DFT results

Compound	Space group	Case	Theory	Result
ScAlO<sub>3</sub> perovskite	Pnma	Ti on the Sc site, 1 in every 8 substituted	DFT (r2SCAN)	lattice constant a 5.220 Å; lattice constant b 7.197 Å; lattice constant c 4.921 Å; mean distance from the doped site to its 8 nearest neighbours 2.241 Å; change in volume per atom -0.422 %
monoclinic HgTeSe<sub>2</sub>	C2/m	-	HSE06+D3	lattice constant a 8.002 Å; lattice constant b 3.962 Å; lattice constant c 7.417 Å; density 7.232 g/cm³; mean distance to the nearest neighbour 2.584 Å; β of the conventional cell 108.3 °